First-principles data

* isolated slab with 2 metal-atom layers built from bulk P21/c Hf$_{0.5}$Zr$_{0.5}$O$_2$ in the (001) orientation, Hf and Zr ordered on alternating planes, unpassivated: r²SCAN+rVV10 (remark: this method missed its lab check; it may have no barrier to the lower form; only metastable) change from the bulk in the spacing between cation layers 1 and 2 (counted from the face with the higher vacuum level) 0.7 %
* isolated slab with 8 metal-atom layers built from bulk P42/nmc ZrO$_2$ in the (100) orientation, Miller indices referred to a 3.6 × 3.6 × 5.2 Å cell, 4 H$_2$O adsorbed per 37 Å² surface cell on each side: r²SCAN+rVV10 (remark: not checked against measurements) change from the bulk in the spacing between cation layers 1 and 2 (counted from the surface, mean of both faces) -9.9 %, change from the bulk in the spacing between cation layers 2 and 3 (counted from the surface, mean of both faces) 6.6 %, change from the bulk in the spacing between cation layers 3 and 4 (counted from the surface, mean of both faces) -4.6 %, change from the bulk in the spacing between cation layers 4 and 5 (counted from the surface, mean of both faces) 4.4 %
* (111) slab in vacuum with 5 cation layers cleaved from bulk cubic HfO$_2$ (space group P-43m), HF coverage of 1 per 44 Å² on each side: r²SCAN+rVV10 (remark: not checked against measurements; the film left that phase as it relaxed, and what it became depends on the search) change from the bulk in the spacing between cation layers 1 and 2 (counted from the surface, mean of both faces) -0.1 %, change from the bulk in the spacing between cation layers 2 and 3 (counted from the surface, mean of both faces) 0.8 %